First-principles data

Compound, Space group, Case, Theory, Remark, Result, measured
ordered Ta0.5Nb0.5B, #166, -, MACE-MPA-0 (machine-learned potential), -, Voigt–Reuss–Hill shear modulus 191.7 GPa; Young's modulus E in the Hill approximation 470.8 GPa; elastic tensor component C11 526.5 GPa; elastic tensor component C12 142.5 GPa; elastic tensor component C13 193.8 GPa; elastic tensor component C33 482.1 GPa, -
YScTa2O8, #3, "+1.5% equibiaxial strain in (001), other strain components zero", DFT (LDA), -, strain energy 4.468 meV per atom; ⟨σ_∥⟩ (tension positive) 4.007 GPa, -
WMoS2Se2, -, "sheet, +0.75% biaxial strain in its plane", revTPSS, -, ionization potential (IP) 5.6 eV, -
TiWGe2Si2, #38, -, PET-OMat-S (machine-learned potential), -, Voigt–Reuss–Hill shear modulus 102.4 GPa; Young's modulus E in the Hill approximation 249.8 GPa; Poisson's ratio (Hill) 0.219; polycrystalline longitudinal sound velocity 5.931 km s⁻¹; aggregate shear-wave velocity V_S 3.557 km s⁻¹; Debye temperature from elastic constants 477.1 K, -
CsCl-type ruthenium monosilicide, -, -, PET-OMat-S (machine-learned potential), -, E_f -0.6 eV/atom, RuSi (phase not stated): formation enthalpy -15.9 kcal/mol (298 K)
rock-salt tin antimonide, #225, -0.5% uniaxial strain parallel to [001], DFT-PBEsol, without LO-TO splitting, top zone-centre optical mode 96 cm-1, -
orthorhombic barium fluoride, -, -, HSE06@PBE, -, calculated energy band gap 9.4 eV, BaF2 (Fm-3m): band gap 10.6 eV
NaLaHf2O6, #65, -, DFT-PBE, without LO-TO splitting, top zone-centre optical mode 771 cm-1, -
In2Ga2NAs3, R3m, -, PET-OMat-S (machine-learned potential), -, Voigt–Reuss–Hill shear modulus 32.47 GPa; Young's modulus E in the Hill approximation 83.05 GPa; elastic tensor component C11 108.6 GPa; elastic tensor component C12 38.18 GPa; elastic tensor component C13 35.51 GPa; elastic tensor component C33 128.7 GPa, -
PbTiO3 (PTO), #140, -, DFT-PBE, -, mass per unit volume 8.054 g/cc; avg. NN distance r_NN 2.132 angstrom; lattice parameter a 5.606 angstrom; c 7.953 angstrom; shortest Pb–X distance (X any atom) 2.714 angstrom, PbTiO3 (P4mm): density 7.9 g/cm³ (single crystal)
PtNi3Si4, #146, +0.8% uniaxial strain parallel to [0001], DFT (LDA), -, density of states within about 0.2 eV of the Fermi energy 0.376 states/eV per atom, -
TiCoSi, #189, -0.75% uniaxial strain parallel to [0001], PET-OMat-S (machine-learned potential), -, cell volume per atom 13 Å³ per atom, -
ReSTe, #216, -, DFT-HSE06, -, calculated energy band gap 0.6 eV, -
Ni4SiGe, P-6m2, -, DFT-PBEsol, -, mass per unit volume 8.431 g/cc; avg. NN distance r_NN 2.323 angstrom; lattice parameter a 3.920 angstrom; c 4.965 angstrom; average Ni-site bond length (first coordination sphere) 2.514 angstrom, -
La4TiCAs4, P-6m2, -, DFT-PBEsol, -, E_f -0.6 eV/atom, -
GeSb2Se4, #119, -, PET-OMat-S (machine-learned potential), -, lowest optical-branch frequency at the BZ center (negative for an imaginary mode) -132.0 cm-1, -